We ran DFT (r2SCAN) on monoclinic Zr3Ti6SbO20 (space group P2) and found that its mass per unit volume is 5.15 g/cm³ and its energy relative to competing phases is 26 meV/atom.
We ran DFT (r2SCAN) on hexagonal Al2W3N6 (space group P6_3/mcm) and found that its mass per unit volume is 10.71 g/cm³, its energy relative to competing phases is -36 meV/atom and its E_coh is 6.41 eV/atom.
We ran DFT (r2SCAN) on ε-Bi2O3 and found that its mass per unit volume is 8.51 g/cm³, its energy relative to competing phases is -40 meV/atom and its E_coh is 3.90 eV/atom. In the lab, Bi2O3 (P21/c) shows a cohesive energy of 1735.6 kJ/mol, or 3.5977 eV per atom (298 K, standard enthalpy of atomisation). In the lab, Bi2O3 (monoclinic, P21/c) shows a density of 9200 kg/m³.
When MgPtGa (space group F-43m) is calculated with DFT (r2SCAN), the mass per unit volume is 8.65 g/cm³, the energy relative to competing phases is 92 meV/atom, the E_coh is 4.10 eV/atom and the electronic DOS g(EF) is 0.42 per eV per atom.
We ran DFT (r2SCAN) on trigonal Y18Al13Zr18N27 (space group P-3m1) (NM calculation) and found that its mass per unit volume is 5.72 g/cm³, its E_coh is 6.11 eV/atom and its electronic DOS g(EF) is 0.246 per eV per atom.
When cubic LiAlO2 (space group Fd-3m) is calculated with DFT (r2SCAN), the mass per unit volume is 3.47 g/cm³, the energy relative to competing phases is 8 meV/atom and the E_coh is 5.67 eV/atom. In experiments on LiAlO2 (γ-NaAlO2 type, P41212), the density is 2.56 g/cm³.
When monoclinic Y3TaN4 (space group C2/c) is calculated with DFT (r2SCAN), the mass per unit volume is 7.91 g/cm³, the E_coh is 6.68 eV/atom and the electronic DOS g(EF) is 0.232 per eV per atom.
We ran DFT (r2SCAN) on Lu2PtSi3 (space group P6/mmm) and found that its mass per unit volume is 9.43 g/cm³, its energy relative to competing phases is -55 meV/atom, its E_coh is 5.71 eV/atom and its electronic DOS g(EF) is 0.31 per eV per atom.
When tetragonal Ba2Sc8ZrPd8Sb9S2 (space group I-4m2) is calculated with DFT (PBEsol), the mass per unit volume is 6.73 g/cm³, the energy relative to competing phases is 50 meV/atom and the electronic DOS g(EF) is 0.18 per eV per atom.
When monoclinic Si2O3Se (space group C2) is calculated with r2SCAN+rVV10, the mass per unit volume is 2.98 g/cm³ and the E_coh is 5.80 eV/atom.
We ran r2SCAN+rVV10 on monoclinic RbZr4Cl5 (space group P2_1/m) and found that its mass per unit volume is 4.17 g/cm³, its energy relative to competing phases is 40 meV/atom, its E_coh is 4.82 eV/atom and its electronic DOS g(EF) is 0.13 per eV per atom.
When orthorhombic InSbTe3 (space group Pnma) is calculated with r2SCAN+rVV10, the mass per unit volume is 6.16 g/cm³, the energy relative to competing phases is 35 meV/atom and the E_coh is 2.83 eV/atom.